## tetragonal Au2Sn(0 0 1) surface (I4/mmm, tetragonal), thickness t = 12.7 Å
GGA-PBEsol results
work function: 4.63 eV

## InGa2Te4 (I-42m), (101) surface, 16.3 Å film
r2SCAN+SOC results
work function: 5.18 eV

## orthorhombic Au4Al(0 1 0) surface (Cmmm, orthorhombic), thickness t = 19.5 Å
HSE results
work function: 4.94 eV

## Hf3Se (Cmcm), (010) surface, 10.2 Å film
r2SCAN+SOC results
work function: 3.80 eV

## Hf3Te (I-4), (110) surface, 7.9 Å film
r2SCAN+SOC results
work function: 3.83 eV

## CaRuO3, thin (001)-oriented layer, ≈8 Å thick, O → Se substitution at the outermost O sites
HSE03 results
remark: doubtful: this k-mesh is coarse for a metal
work function: 4.94 eV

## ZnBi2F12, neutral F vacancy (site 1 of 6) in a sheet, 30-atom cell
GGA-PBEsol results
remark: doubtful
work function: 8.29 eV

## tetragonal LuCuAs2(1 0 0) surface (P4/nmm, tetragonal), thickness t = 9.5 Å
rev-vdW-DF2 results
work function: 4.64 eV